{"formula": "Ti2FeCoSb2", "sg": "P-4m2", "xc": "PBE", "total magnetic moment per atom [Bohr magnetons per atom]": 0.15}
{"formula": "ScInO3", "sg": "R-3", "xc": "r²SCAN, of the electrons alone", "refraction index": 2.079, "double refraction": 0.061}
{"formula": "LiMg2AlTe4", "sg": "I-4", "xc": "HSEsol", "calculated bandgap energy [eV]": 3.03}
{"formula": "RaCdSnTe4", "sg": "I-4", "xc": "r²SCAN+rVV10", "bulk elastic modulus [GPa]": 21}
{"formula": "K2Cd2MnS4", "sg": "C2/c", "xc": "r2SCAN", "calculated bandgap energy [eV]": 2.04}
{"formula": "K2Ba2Cu3F12", "sg": "C2/m", "xc": "PBE", "volumetric mass density [g/cm^3]": 4.27, "energy relative to the most stable decomposition products [meV/atom]": 33, "E_coh per atom [eV atom⁻¹]": 4.12}
{"formula": "Ca5Rh9Pb2B2", "sg": "P-6m2", "xc": "r2SCAN", "volumetric mass density [g/cm^3]": 8.25, "energy relative to the most stable decomposition products [meV/atom]": -13, "E_coh per atom [eV atom⁻¹]": 4.87, "N(EF) [per eV per atom]": 0.47}
{"formula": "BaCuSb", "sg": "P63/mmc", "xc": "HSEsol", "total magnetic moment per atom [Bohr magnetons per atom]": 0.00}